Be1 Hg5 Te6 in #8, (010) facet, film 20.2 angstroms in thickness by HSEsol => computed bandgap energy 0.92 eV
CoNi5 in P4/mmm, (110) surface, 6.9 Å film by PBEsol => vacuum work function 4.97 eV
Ba1 Zn1, slab model of the (110) surface, t ≈ 11 Å, outermost Ba atoms replaced with La by optB88-vdW => D(E) averaged from about 0.2 eV below to about 0.2 eV above EF 0.870 states/eV per atom
Ni2 Sn3 in #167 by LDA (remark: doubtful: the cell is unstable against strain in DFT) => Voigt–Reuss–Hill shear modulus 16.50 GPa, aggregate Young's modulus Y (VRH) 47.06 GPa, elastic constant C11 112.2 GPa, elastic constant C12 106.7 GPa, elastic constant C13 94.84 GPa, elastic constant C33 137.0 GPa
Ag1 Ni2 Te3 in #164, neutral interstitial Ni (Ni_i), 36-atom host supercell by r2SCAN => maximum host-atom displacement Δr_max 0.081 angstrom
Pb1 Pd4 Sn1 in #31 by PET-MAD-S 1.6 (machine-learned potential) => cell volume per atom 17.5 A^3/atom
Mo1 Nb3 Ru1 in #63 by PBEsol => cell volume per atom 16.2 A^3/atom
La6NO5 in C2/m, neutral O vacancy (site 1 of 3), 36-atom cell by HSE06 => D(E) averaged from about 0.4 eV below to about 0.4 eV above EF 0.352 states/eV per atom
Co2 Ni2 Pd1 in #166, (10-11) facet, film 8.8 angstroms in thickness by TM => vacuum work function 4.70 eV
Pb1 S1 Sc6 Sn1 in #156 by LDA => D(E) averaged from about 0.4 eV below to about 0.4 eV above EF 1.163 states/eV per atom
Rh3 W1 in #59, (001) facet, film 9.5 angstroms in thickness by HSEsol (remark: doubtful: it includes the strain energy of another functional's geometry) => specific surface energy 2.95 J/m2
Zr3Ti5N8 in F222, B substituting for N (site 2 of 5), 1 in 16 by PBEsol => substitutional energy 2.70 eV
Cr1 Ga2 O6 Sc1 in #146 by AK13 (remark: doubtful) => conduction-band effective mass 2.70 m_0
Nb2NiSi2 in C2/m by PBEsol => θD from the mean sound velocity 593.9 K
Cu1 Ge2 Pt3 Sc3 in #189, (10-10) facet, film 22.7 angstroms in thickness by HSE06 => vacuum work function 3.93 eV
Al1 Ga2 P3 Si3 in #8 by r²SCAN+D4 => directional harmonic mean hole mass ⟨1/mh*⟩⁻¹ 0.298 m_0, energy of mixing ΔE_mix (reference states: AlSiP and GaSiP, both in space group R3m) 1.628 meV/atom
Nb3 Ni2 Si4 Ta1 in #8 by PBEsol => isotropic aggregate VP 6.977 km/s, transverse elastic wave velocity in the polycrystal 4.059 km/s, θD from the mean sound velocity 557.2 K
ordered Zr0.5Ti0.5Mn2 in #164, (10-10) facet, film 12.4 angstroms in thickness by CHGNet 0.3.0 (machine-learned potential) => specific surface energy 1.81 J/m2
F8 Ni1 Pd2 in #12, (100) facet, film 8.9 angstroms in thickness by SOGGA (remark: not the ground state) => D(E) averaged from about 0.2 eV below to about 0.2 eV above EF 0.538 states/eV per atom, largest atomic spin magnetic moment 0.939 μ_B
Ge2 La1 Rh1 in #63, (001) facet, film 6.5 angstroms in thickness by HSE06 (remark: doubtful: it includes the strain energy of another functional's geometry) => specific surface energy 1.17 J/m2
silver iron oxide (AgFeO2), slab model of the (001) surface, thickness: approx. 10 Å, indexing: ordered cell, substitution: Na for outermost Ag by PBEsol => vacuum work function 3.09 eV
Ti2N in P-31m, (11-20) surface, 10.2 Å film by r2SCAN => D(E) averaged from about 0.2 eV below to about 0.2 eV above EF 0.955 states/eV per atom
Co4 Ga3 Ta1 in #139, (100) facet, film 10.2 angstroms in thickness by r2SCAN => vacuum work function 4.66 eV
Ga2 Pt1 Zr1 in #62, neutral antisite Pt on the Zr sublattice (Pt_Zr), 32-atom host supercell by r2SCAN => average nearest-neighbor outward relaxation at the defect site -0.005 angstrom, maximum host-atom displacement Δr_max 0.123 angstrom
AsP, sheet by PBEsol => ionization energy 5.66 eV
In3 Sn5 in #47, neutral antisite Sn on the In sublattice (Sn_In) (next to 2 In and 10 Sn), 32-atom host supercell by r2SCAN => D(E) averaged from about 0.4 eV below to about 0.4 eV above EF 0.487 states/eV per atom
ruthenium diselenide (RuSe2) in #205, (001) facet, film 9.0 angstroms in thickness by PBEsol => specific surface energy 1.19 J/m2
vanadium(III) oxyfluoride (VOF) in #92, (001) facet, film 4.6 angstroms in thickness by HSE06 => computed bandgap energy 2.09 eV
F6 Os1 Rb2 in #225, (110) facet, film 12.2 angstroms in thickness by HSE06 => magnetization M 0.22 μB/atom
Sb1 Sc1 Se2 Te1 in #8, two-dimensional crystal, 1 monolayer by rVV10 => conduction-band effective mass 0.34 m_0
Ag1 Cu5 in #65, (100) facet, film 10.9 angstroms in thickness by r²SCAN+SOC => vacuum work function 4.50 eV
orthorhombic strontium tin oxide in #62, P-on-O substitution (P_O) (5-fold site), 1 of 24 replaced by HSE06 => substitutional energy 7.16 eV